## tetragonal Al2InScN4 (space group P-4m2), under biaxial strain of +2.4% in the (001) plane
HSE06 results
volume: 12.7 Å³/atom

## cubic FeBaO3, under biaxial strain of +2.4% in the (111) plane
PBEsol results
minimum optical phonon frequency ω_min at the Γ point (imaginary modes negative): 109.4 1/cm

## TaMnRu2 (space group P4/mmm)
HSE06 results
magnetization M: 1.01 μ_B/atom

## NbRuIrCo (space group Pmmm), -1.6% biaxial strain in the (001) plane
r2SCAN results
first-shell Nb bond distance (max.): 2.704 Å
out-of-plane strain normal to (001): 1.507 %

## KBr2 (space group R-3m)
r2SCAN+D3(BJ)-ATM results
volume: 43.5 Å³/atom

## tetragonal TaCs2OF5 (space group I4mm)
PBEsol results
bulk modulus B0: 14 GPa

## Sc2YGaN4 (space group R3m)
LDA results
calculated lowest direct bandgap: 1.348 eV

## hexagonal HgCd2S3 (space group P6_3mc)
PBEsol results
remark: without LO-TO splitting
ω_max(Γ): 292 1/cm

## Ba2CrTaO6 (space group Fm-3m)
HSE06 results
remark: not the ground state
maximum zone-centre vibrational frequency of the computational cell: 813.8 1/cm
largest atomic spin magnetic moment: 2.609 μB

## Sn2GaO (space group R3m)
vdW-DF3-opt1 results
density of states N(E) averaged over approximately EF ± 0.2 eV: 0.381 states/eV per atom
average vF: 8.081 10⁵ m/s

## orthorhombic cobalt monoboride (space group Pnma), under biaxial strain of -3% in the (010) plane
TM results
density of states N(E) averaged over approximately EF ± 0.2 eV: 0.165 states/eV per atom
energy relative to the unstrained structure: 24.50 meV atom⁻¹
average in-plane stress (tensile positive): -18.07 GPa

## BaLaZr2O5 (space group P4/mmm)
MACE-MPA-0 (machine-learned potential) results
bulk modulus B0: 130 GPa